Computed values

HSE gives BiCuO2 in #12 (remark: doubtful: two programs disagree under PBEsol) a mean nearest-neighbour (NN) distance of copper for a coordination number of 2 of 1.819 Å.
r²SCAN predicts that Cu2Ga3InO6 in #12 has a mean nearest-neighbour (NN) distance of copper for a coordination number of 2 of 1.930 Å and a mean nearest-neighbour (NN) distance of indium for a coordination number of 2 of 2.198 Å.
r²SCAN predicts that Ba2CuAgO3 in Cm has a mean nearest-neighbour (NN) distance of copper for a coordination number of 2 of 1.794 Å and a mean nearest-neighbour (NN) distance of silver for a coordination number of 2 of 2.019 Å.